r2SCAN (VASP, on a learned potential's structure, cutoff ev: 450, grain ang: 14, mesh ang: 48, relaxed ang: 9) predicts that a Σ5(210) Cu grain boundary with C at interstitial sites 1 and 2 has an energy of segregation per defect of -1.32 eV and a grain boundary energy per unit area of -1.96 J/m2. r²SCAN predicts that the S-doped Mo Σ3(111) GB (substitution at the open site) has an energy of segregation per defect of -2.59 eV and an excess volume of 0.942 Å. r2SCAN (our DFT code, on a learned potential's structure, grain ang: 15, mesh ang: 45, relaxed ang: 10) gives a Σ13(320) grain boundary in Rh with S at interstitial site 1, Si at the roomy substitutional site and P at the tight substitutional site an energy of segregation per defect of -1.17 eV and a grain boundary energy per unit area of -0.59 J/m2. r2SCAN (our DFT code, on a learned potential's structure, coarse mesh) predicts that a Σ27(115) grain boundary in Cu with O at interstitial site 1 has an energy of segregation per defect of -0.87 eV. r²SCAN gives the S-doped Rh Σ5(210) GB (interstitial site 1) an energy of segregation per defect of -1.95 eV, a grain boundary energy per unit area of -0.46 J/m2, an excess volume of 0.841 Å and a specific resistance of 0.542 fΩ m². r²SCAN predicts that the Rh Σ19(331) grain boundary co-doped with Si and B in interstitial positions 2 and 3 respectively, plus B on the roomy Rh site and Si on the tight Rh site (2-fold cell) has an energy of segregation per defect of -0.45 eV, a grain boundary energy per unit area of 0.35 J/m2, an excess volume of 1.46 Å and a specific resistance of 0.877 fΩ m². r²SCAN predicts that a Ru (10-13) grain boundary with interstitial O at sites 1 and 2 and substitutional O at the tight site has an energy of segregation per defect of -1.38 eV, a grain boundary energy per unit area of -2.18 J/m2, an excess volume of 1.24 Å and a specific resistance of 1.243 fΩ m². r2SCAN (our DFT code, on a learned potential's structure, mesh ang: 24, spin orbit: True) predicts that the W Σ3(112) CSL boundary with C solute in interstitial void no. 1 (2-fold simulation cell) has an energy of segregation per defect of -1.78 eV.